Simulation summary

GaAl2N3 [P3m1], P3m1 order with 33% unlike pairs by DFT (PBEsol) => volumetric mass density 4.260 g/cm³, mean nearest-neighbour distance 1.904 Å, length of lattice vector a 3.135 Å, lattice parameter c 15.18 Å
Cr3AgN [P-4m2] by DFT (PBEsol) => volumetric mass density 7.815 g/cm³, mean nearest-neighbour distance 2.094 Å, length of lattice vector a 3.874 Å, lattice parameter c 3.935 Å, mean Cr-site bond distance (CN = 2) 1.949 Å
WBiBr [P-6m2] by PBE+D3(BJ) => volumetric mass density 11.57 g/cm³, mean nearest-neighbour distance 2.794 Å, length of lattice vector a 3.251 Å, lattice parameter c 14.82 Å, mean Bi-site bond distance (CN = 3) 2.907 Å
VW3S2Se6 [Pm] by PBE+D3(BJ) => volumetric mass density 8.331 g/cm³, mean nearest-neighbour distance 2.469 Å, length of lattice vector a 5.630 Å, b lattice parameter 3.245 Å, lattice parameter c 12.44 Å, β (conventional cell) 90.02 °
ZrWS4 [P2/m] by rev-vdW-DF2 => volumetric mass density 5.735 g/cm³, mean nearest-neighbour distance 2.462 Å, length of lattice vector a 5.819 Å, b lattice parameter 3.395 Å, lattice parameter c 5.911 Å, β (conventional cell) 90.23 °
wurtzite CdO by DFT (PBEsol) => volumetric mass density 6.543 g/cm³, mean nearest-neighbour distance 2.192 Å, length of lattice vector a 3.637 Å, lattice parameter c 5.688 Å, mean Cd-site bond distance (CN = 4) 2.198 Å [experiment: CdO (Fm-3m): density = 8.238 g/cm³]
WMoN2 [Amm2] by DFT (r2SCAN) => volumetric mass density 12.51 g/cm³, mean nearest-neighbour distance 2.159 Å, length of lattice vector a 5.771 Å, b lattice parameter 5.721 Å, lattice parameter c 9.903 Å
Pt2VSi [P21/m] by DFT (PBEsol) => volumetric mass density 13.52 g/cm³, mean nearest-neighbour distance 2.447 Å, length of lattice vector a 4.883 Å, b lattice parameter 4.399 Å, lattice parameter c 5.433 Å, β (conventional cell) 99.11 °